Calculations on a surface As atom (bonded to H and 3 Ga; 0.4 Å below the adsorbate-free surface's top heavy atom) beside the adsorbed product of the step H2O → OH* + H* (H2O dissociates at a bond to H) on bare GaAs(110) (coverage 0.74 per nm²) with r2SCAN on r2SCAN+rVV10 geometries (remark: the product may have lower forms) yield a net Bader charge of the arsenic atom in the ground state of -0.28 e and a Bader charge on As in the core-hole state, including the charge of the hole of -0.37 e.

Calculations on C on As's site next to a vacancy of As in zinc-blende AlAs in F-43m (charge +2, atom: As with 4 Al at 2.39 to 2.50 Å, 4.1 Å from the defect) with r2SCAN meta-GGA yield a net Bader charge on As in the ground state of -1.99 e and a defect-induced change in the Bader charge on arsenic of 0.00 e.

With r2SCAN meta-GGA, we obtain for As on Te's site next to Cl on Te's site in zinc-blende CdTe in F-43m (charge 0, atom: As with 4 Cd at 2.54 to 2.60 Å, part of the defect) a net Bader charge on As in the ground state of -0.68 e.

Calculations on beryllium substituting for gallium adjacent to a vacant arsenic site in CuAu-I ordered In0.5Ga0.5As in P-4m2 (In and Ga in alternate (001) planes (the real alloy is mostly random), charge 0, atom: As with 1 Be at 2.21 Å, 1 Ga at 2.46 Å and 2 In at 2.62 Å, 2.2 Å from the defect) with r2SCAN meta-GGA (remark: the vacancy's electrons may be shared out unevenly) yield a net Bader charge on As in the ground state of -1.06 e and a defect-induced change in the Bader charge on arsenic of -0.37 e.